Calculated properties

r2SCAN+rVV10 predicts that Ti2MoPb (space group P4/mmm) has a magnetic moment per atom of 0.00 Bohr magnetons per atom. r2SCAN+rVV10 gives Ta2SrBaO7 (space group #71) a magnetic moment per atom of 0.00 Bohr magnetons per atom. DFT (r2SCAN) gives ordered Hf0.5Zr0.5Se0.5S2.5 (space group #6) a magnetic moment per atom of 0.00 Bohr magnetons per atom. hybrid DFT (HSE06) predicts that LiTaO2 (space group P63/mmc) has a magnetic moment per atom of 0.00 Bohr magnetons per atom. DFT (r2SCAN) predicts that La2NiIr2 (space group Immm) has a magnetic moment per atom of 0.00 Bohr magnetons per atom. r2SCAN+U predicts that rhodonite (Mn4CaSi5O15) has a magnetic moment per atom of 0.00 Bohr magnetons per atom. DFT (r2SCAN) predicts that NiHf2P (space group #11) has a magnetic moment per atom of 0.00 Bohr magnetons per atom. r2SCAN+U predicts that Sr16V7WO32 (space group P4/mmm) (remark: the magnetic order is undecided) has a magnetic moment per atom of 0.02 Bohr magnetons per atom. r2SCAN+U predicts that V3NiO8 (space group #1) (remark: the magnetic order is undecided) has a magnetic moment per atom of 0.25 Bohr magnetons per atom. r2SCAN+rVV10 predicts that VSn15Te16 (space group #229) (remark: the magnetic order is undecided) has a magnetic moment per atom of 0.09 Bohr magnetons per atom. DFT-PBEsol gives Zr2V2C3 (space group C2/m) a magnetic moment per atom of 0.00 Bohr magnetons per atom. r2SCANh gives LiAg7Hf4P8O32 (space group #1) a magnetic moment per atom of 0.00 Bohr magnetons per atom. DFT (r2SCAN) predicts that SnCu3Pt4 (space group #139) has a magnetic moment per atom of 0.00 Bohr magnetons per atom. DFT (r2SCAN) predicts that Ni5B3 (space group #63) has a magnetic moment per atom of 0.00 Bohr magnetons per atom. DFT (r2SCAN) gives Ge15RuTe8Se8 (space group #1) a magnetic moment per atom of 0.00 Bohr magnetons per atom. r2SCANh gives orthorhombic Zr3N4 a magnetic moment per atom of 0.00 Bohr magnetons per atom. r2SCAN+rVV10 predicts that 24R-SiC (space group R3m) has a magnetic moment per atom of 0.00 Bohr magnetons per atom. DFT (r2SCAN) gives Sn3CuBa2 (space group #69) a magnetic moment per atom of 0.00 Bohr magnetons per atom. DFT (r2SCAN) gives Co6Fe5Ge (space group #71) a magnetic moment per atom of 2.12 Bohr magnetons per atom. hybrid DFT (HSE06) predicts that Mg2C (space group Fm-3m) has a magnetic moment per atom of 0.00 Bohr magnetons per atom. r2SCAN+U gives VRb2O3 (space group #64) a magnetic moment per atom of 0.00 Bohr magnetons per atom. DFT (r2SCAN) gives Ni6Tm3Si2 (space group #229) (remark: 4f moments left out) a magnetic moment per atom of 0.00 Bohr magnetons per atom. r2SCAN+rVV10 predicts that Cd2Hg (space group #139) has a magnetic moment per atom of 0.00 Bohr magnetons per atom. r2SCAN+rVV10 predicts that Sn3Sc10Sb3 (space group #189) has a magnetic moment per atom of 0.00 Bohr magnetons per atom. DFT (r2SCAN) predicts that NiHf2 (space group #12) has a magnetic moment per atom of 0.00 Bohr magnetons per atom. DFT (r2SCAN) predicts that Zr3Y2Ge4 (space group #62) has a magnetic moment per atom of 0.17 Bohr magnetons per atom. DFT (r2SCAN) predicts that B2 PdZr (space group #221) has a magnetic moment per atom of 0.00 Bohr magnetons per atom. hybrid DFT (HSE06) gives FeZnLuO4 (space group #160) a magnetic moment per atom of 0.00 Bohr magnetons per atom. r2SCAN+rVV10 gives Ca2V3O8 (space group C2/m) (remark: the magnetic order is undecided) a magnetic moment per atom of 0.23 Bohr magnetons per atom. DFT (r2SCAN) gives VCrIr2 (space group P4/mmm) a magnetic moment per atom of 0.00 Bohr magnetons per atom. DFT-PBEsol gives Zr6O (space group P-31m) a magnetic moment per atom of 0.00 Bohr magnetons per atom. DFT-PBEsol gives Ga3OsBa (space group #221) a magnetic moment per atom of 0.00 Bohr magnetons per atom.